Q: What does r2SCAN+rVV10 give for pseudomorphic Ta/Rh(111) (2 ML coverage) (remark: the slab's magnetism may be an artefact)?
A: The Φ is 5.57 eV, the minimum interatomic distance between the first monolayer and substrate Rh is 2.72 angstrom, the average Bader charge of the first-layer atoms is 0.43 e, the abs(ms) per atom in the topmost layer, Hirshfeld partitioning is 0.00 μB and the d-band center of the topmost atomic layer (EF = 0) is 0.99 eV.

Task: estimate the DD-PBE0 result for substitutional Cl on the O site in amorphous In-Zn-O (In:Zn = 1:3) (O site originally coordinated by three Zn at 1.97, 1.99 and 2.06 Å and one In at 2.22 Å) (remark: a learned potential made the glass; not checked against measurements; one site in one model).
Answer: charge-state transition level (1+/1-) under the CBM -1.19 eV

Task: estimate the DFT-r2SCAN result for an In atom (neighbours O at 2.05, 2.05, 2.08 and 2.08 Å; nearest metal In at 3.38 Å; 2.23 Å from the defect) at an O vacancy (charge +2; the missing O was bonded to 3 In and 1 Ga; nearest metals In at 2.2 Å, Ga at 2.3 Å, In at 2.3 Å, In at 2.8 Å and Ga at 3.1 Å) in amorphous In-Ga oxide (In:Ga = 3:1) (remark: not checked against measurements; a learned potential made the glass; without the cell's charged background, about 0.2 eV higher per unit of positive charge; with the core hole its sign may differ).
Answer: ΔEB(In 1s, initial state) with respect to the pristine-film In average 0.48 eV and initial-state In 1s core-level shift (CLS) from the same atom's binding energy in the pristine structure 0.78 eV

Task: estimate the r2SCAN+rVV10 result for a polar o-phase (Pca21) ZrO₂ (100) film with 8 layers of metal ions and vacuum on both sides (c as the polar axis, unpassivated) (remark: not checked against measurements).
Answer: interlayer spacing between cation layers 1 and 2 (numbered from the surface, averaged over both faces) 2.670 angstrom, interlayer spacing between cation layers 2 and 3 (numbered from the surface, averaged over both faces) 2.658 angstrom, interlayer spacing between cation layers 3 and 4 (numbered from the surface, averaged over both faces) 2.647 angstrom and interlayer spacing between cation layers 4 and 5 (numbered from the surface, averaged over both faces) 2.644 angstrom

Task: estimate the optB88-vdW//rev-vdW-DF2 result for H₂O* → OH* + H* on Rh(111) precovered with 7.0 Cl/nm² (periodic surface cell of 1.01 square nanometres) (remark: not checked against measurements).
Answer: ΔE_rxn (species adsorbed separately) 1.03 eV

Task: estimate the r2SCAN+rVV10 + SOC result for Se at the Ge site of monolayer GeSe in its puckered, phosphorene-type phase (free-standing) (remark: an unsure charge correction; such values missed their lab check).
Answer: charge-state transition level (1-/2-) referenced to the VBM 1.13 eV, charge-state transition level (1-/2-) under the CBM 0.43 eV and (-1/-2) charge transition level relative to the vacuum level -3.84 eV

Q: What does DFT-HSE06 give for Mg on the Ga site in monoclinic Ga₂O₃ (charge 0, spin 1/2, on the Ga site with 6 O at a mean 2.00 Å, about C1 symmetry, nucleus: Mg with 6 O at 1.98 to 2.15 Å, part of the defect, 2.15 Å from the atom with the most spin) (remark: the isotropic part lacks core polarization)?
A: The smallest-magnitude principal value of the ²⁵Mg hyperfine tensor is 1.38 MHz, the intermediate-magnitude principal value of the ²⁵Mg hyperfine tensor is 2.23 MHz and the ²⁵Mg principal hyperfine coupling constant of largest magnitude is 2.24 MHz.

Task: estimate the DFT-PBEsol result for the (3 1̄ 1)-oriented surface of Ir (No. 225) (unreconstructed (100) vicinal) (remark: not checked against measurements).
Answer: electron work function 5.39 eV